Simulation summary

With HSE06 + SOC, we obtain for the gallium antimonide–AlSb0.6875As0.3125 heterointerface (substrate: In0.125Al0.875Sb(001)) a conduction band offset Ec(AlAs0.3125Sb0.6875) − Ec(GaSb) of 0.321 eV, a valence band offset Ev(GaSb) − Ev(AlAs0.3125Sb0.6875) of 0.501 eV, a computed band gap Eg of GaSb of 0.369 eV and a computed band gap Eg of AlSb0.6875As0.3125 of 1.19 eV.